First-principles data

r2SCAN gives Cu6AuSi (#187) a density of states at the Fermi energy including spin-orbit interaction of 0.28 per eV per atom.